Computed values

SrPb4Se4S [Immm] was studied in HSE06, where its mean interatomic distance between sulfur and its 6 nearest neighbouring atoms equals 3.039 Å. Within HSE12s, the (110) surface of MoCu5 [P4/mmm] (7.2-Å-thick slab) is found to have a calculated energy gap of 0.00 eV. Within vdW-DF2, D022 NbPd3 [I4/mmm] is found to have an electronic density of states near the Fermi level (within about 0.4 eV) of 0.537 states/eV per atom. Ni3GaTe2 [P63/mmc] was studied in r²SCAN+rVV10, where its atomic volume equals 18.1 A^3/atom.